r²SCAN run on Ga₄Al₃P₇ [Imm2] finished: computed largest energy gap near the Fermi level = 1.907 eV, computed highest occupied to lowest unoccupied eigenvalue gap = 1.907 eV
GGA-PBEsol run on GeS₂ (germanium disulphide) [Fdd2], vanadium replacing Ge (site 1 of 2), substitution level 1/12 (remark: doubtful) finished: computed largest energy gap near the Fermi level = 0.799 eV [experiment: undoped GeS2 (amorphous): optical gap = 3.07 eV (298 K, Tauc gap)]
LDA run on Ba5Nb4O15 [P-3m1], P substituting for O (site 3 of 3), 1 in 15 finished: computed largest energy gap near the Fermi level = 0.400 eV, computed highest occupied to lowest unoccupied eigenvalue gap = 0.000 eV [experiment: undoped Ba5Nb4O15 (layered perovskite, P-3m1): band gap = 3.85 eV]
HSEsol run on Ga₅N₂P₃ [Cm], neutral Ga-site vacancy (site 4 of 5), calculated in a cell of 30 atoms (remark: doubtful: the moment doesn't fit the electron count, so bands are partly filled on this k-mesh) finished: computed largest energy gap near the Fermi level = 0.396 eV, computed highest occupied to lowest unoccupied eigenvalue gap = 0.000 eV, total magnetization of the cell = 2 μB, maximum atom-resolved spin moment = 0.586 μB
HSE run on HgZnSeTe [Pm], neutral Te vacancy (next to 3 Hg and 1 Zn), 24-atom cell finished: computed largest energy gap near the Fermi level = 1.008 eV, computed highest occupied to lowest unoccupied eigenvalue gap = 1.008 eV
SCAN0 run on MgSnO₂ [Fmm2], neutral Sn-site vacancy (site 2 of 2), calculated in a cell of 36 atoms (remark: doubtful) finished: computed largest energy gap near the Fermi level = 2.083 eV
HSE run on spinel nickel orthogermanate finished: computed largest energy gap near the Fermi level = 3.728 eV, computed highest occupied to lowest unoccupied eigenvalue gap = 3.728 eV, maximum atom-resolved spin moment = 1.738 μB [experiment: ordered moment = 2.2 μB (spinel, for Ni, neutron diffraction)]
HSE run on Sc7AlN8 [R-3m], O substituting for N (site 2 of 4), 12.5% O finished: computed largest energy gap near the Fermi level = 0.947 eV, computed highest occupied to lowest unoccupied eigenvalue gap = 0.000 eV